formula & system & method & remark & entropy of sublimation at 298 K and 1 bar [J/(mol K)] \\
\hline
sublimation 1/2 Ga2(C2H6NO)2(Et)4(s) → GaC6H16NO(g) (C2H6NO has SMILES NCC[O-]) & molecular solid, P21/c, 2 f.u. per primitive cell, assumed isostructural with the aluminum analogue & rev-vdW-DF2 & this method missed its lab check on differences between like compounds; probably too high, as the crystal has no thermal expansion or disorder & 222 \\